Calculations on the Au-Zn compound AuZn$_{5}$ (P$\bar{6}$2m) with r2SCAN yield a B$_{0}$ of 112 GPa.
With r2SCAN, we obtain for the Ni-Rh compound NiRh$_{8}$ (I4/mmm) a B$_{0}$ of 272 GPa.
With r2SCAN, we obtain for Cu$_{6}$Y$_{2}$Sr$_{2}$Ba$_{2}$O$_{13}$ (Fmm2) a B$_{0}$ of 114 GPa.
Calculations on TbFe2Al10 (Cmcm) with r2SCAN yield a B$_{0}$ of 103 GPa.
With r2SCAN, we obtain for V5B6 (Cmmm) a B$_{0}$ of 291 GPa.
Calculations on the Sr-Zn compound SrZn$_{2}$ (P6$_{3}$/mmc) with r2SCAN yield a B$_{0}$ of 41 GPa.
Calculations on CaTi$_{4}$N$_{6}$ (calcium titanium nitride) (Cmcm) with r2SCAN yield a B$_{0}$ of 215 GPa.
Calculations on the Mg-Ti-Zn compound MgTiZn$_{4}$ (Pmmm) with r2SCAN yield a B$_{0}$ of 88 GPa.
Calculations on Sr$_{3}$Cu$_{4}$Ge$_{4}$ (strontium copper germanide) (Immm) with r2SCAN yield a B$_{0}$ of 68 GPa.
Calculations on NaRuH2Cl8 (C2/m) with r2SCAN+rVV10 yield a B$_{0}$ of 12 GPa.
With r2SCAN, we obtain for Ag$_{2}$S (silver sulfide) (Cmcm) a B$_{0}$ of 36 GPa.
With r2SCAN, we obtain for CrMn3 (P4/mmm) a B$_{0}$ of 82 GPa.
With r2SCAN, we obtain for the Dy-Zn compound Dy$_{6}$Zn$_{23}$ (Fm$\bar{3}$m) a B$_{0}$ of 86 GPa.
With r2SCAN, we obtain for Li2TaO3 (C2/m) a B$_{0}$ of 119 GPa.
With r2SCAN, we obtain for W$_{3}$CoB$_{3}$ (tungsten cobalt boride) (Cmcm) a B$_{0}$ of 361 GPa.
With r2SCAN, we obtain for Sr$_{2}$Ni$_{3}$ZnGe$_{4}$ (strontium nickel zinc germanide) (P$\bar{4}$m2) a B$_{0}$ of 90 GPa.
With r2SCAN, we obtain for Lu3Mn3Ga2Si (P-62m) a B$_{0}$ of 82 GPa.
Calculations on Ga$_{2}$Ir$_{2}$Co$_{2}$FeTi (P$\bar{4}$m2) with r2SCAN yield a B$_{0}$ of 213 GPa.
With r2SCAN, we obtain for TbOsB$_{4}$ (terbium osmium boride) (Pbam) a B$_{0}$ of 246 GPa.
Calculations on Y4AsTeSe2 (P2/m) with r2SCAN+rVV10 yield a B$_{0}$ of 78 GPa.
With r2SCAN, we obtain for the Sc-Pt-In compound Sc$_{5}$Pt$_{4}$In (P4/mmm) a B$_{0}$ of 118 GPa.
Calculations on the Ni-Pd-Zn-Al compound NiPdZnAl (P4mm) with r2SCAN yield a B$_{0}$ of 167 GPa.
With r2SCAN+rVV10, we obtain for CuInSnSe4 (Imma) a B$_{0}$ of 68 GPa.
Calculations on the Sr-Pd-Al compound SrPd$_{3}$Al$_{2}$ (P6/mmm) with r2SCAN yield a B$_{0}$ of 108 GPa.